Computed values

We ran one-shot HSE06 on r2SCAN+rVV10 orbitals and geometries on an isolated slab with 3 metal-atom layers built from bulk P21/c HfO$_2$ in the (-111) orientation (in-plane cell optimized, areas taken as A$_0$ (as cut), no surface passivation) (remark: not checked against measurements) and found that its γ$_{surf}$ (mean of both faces) is 1.09 J m⁻² and its E − E(bulk monoclinic P21/c) is 492.5 meV per cation.
We ran DFT (PBEsol) on layered hexagonal AlN alloyed with Sc (16.7% of the cation sublattice), flat layers imposed (ε$_{xx}$ = ε$_{yy}$ = +2% referred to the wurtzite phase's (0001) plane, one SQS realization, Al$_{40}$Sc$_8$N$_{48}$) (remark: not checked against measurements) and found that its a lattice parameter is 3.251 Å and its unit-cell parameter c is 4.345 Å.
We ran optB88-vdW//rev-vdW-DF2 on the reaction Rh(cod)* + O* → Rh(cyclo[CCH2CH2CHCHCH2CH2CH])* + OH* on Rh(211) (cod: 1,5-cyclooctadiene) (remark: this method puts whole depositions too far uphill) and found that its ΔE$_r$ (each adsorbed species calculated separately) is -0.29 eV.
We ran DFT (PBEsol) on Lu-substituted wurtzite GaN (16.7% cation-site substitution) ((0001) film, biaxial strain ε = -1%, one quasi-random cation arrangement in a Ga$_{40}$Lu$_8$N$_{48}$ cell) (remark: not checked against measurements) and found that its a lattice parameter is 3.236 Å and its unit-cell parameter c is 5.279 Å.
When a Cl atom (in Cl3Hf; bonded to Hf) of the adsorbed product of the step N-H* + HfCl4 → N-HfCl3* + HCl on (0001)-oriented β-Si$_3$N$_4$ with surface concentrations of 6.0 × 10¹⁴ NH$_2$/cm² and 6.0 × 10¹⁴ NH/cm² (0.67 nm⁻² coverage) is calculated with PBEsol ΔSCF on r2SCAN+rVV10 geometries (remark: not checked against measurements; the product may have lower forms), the Cl 2p3/2 binding energy shift relative to Cl bonded to Hf in gas-phase HfCl$_4$ is -3.97 eV.
We ran r2SCAN + T-matrix and Boltzmann transport on substitutional beryllium on the aluminum site in zinc-blende aluminum phosphide (1×10²⁰ cm⁻³ of defects in the -1 charge state, neglecting phonon-carrier scattering) (remark: this method missed its lab check on dopants that give free carriers) and found that its mean inverse phonon lifetime at 1 THz from the defect mass difference alone is 0.014 ns⁻¹, its mean inverse phonon lifetime at 1.5 THz from the defect mass difference alone is 0.076 ns⁻¹, its mean inverse phonon lifetime at 2 THz from the defect mass difference alone is 0.26 ns⁻¹, its mean inverse phonon lifetime at 3 THz from the defect mass difference alone is 1.7 ns⁻¹, its mean inverse phonon lifetime at 4 THz from the defect mass difference alone is 8.7 ns⁻¹ and its mean inverse phonon lifetime at 6 THz from the defect mass difference alone is 41 ns⁻¹.
We ran r2SCAN-D4//ωB97X-D3(BJ) on the reactant complex of the gas-phase reaction HfCpCl3 + Si(OSiH3)3 → HfCpCl2 + SiCl(OSiH3)3 (doublet; second reactant: a molecular model of an E′ centre, which is a threefold Si with an unpaired electron; surface modeled: silica) (remark: not checked against measurements; strong spin-orbit coupling is left out) and found that its enthalpy relative to the separated reactants at 298 K is -52.0 kJ/mol.
We ran DFT (PBEsol) on LaRu$_4$B$_4$ in No. 86 (crystal structure from r2SCAN) and found that its ballistic conductance per unit area across the (001) plane is 0.478 ×10¹⁵ S/m², its ballistic conductance per unit area across the (100) plane is 0.367 ×10¹⁵ S/m², its ballistic conductance per unit area across the (110) plane is 0.376 ×10¹⁵ S/m², its ballistic conductance per unit area across the (101) plane is 0.458 ×10¹⁵ S/m² and its ballistic conductance per unit area across the (111) plane is 0.442 ×10¹⁵ S/m².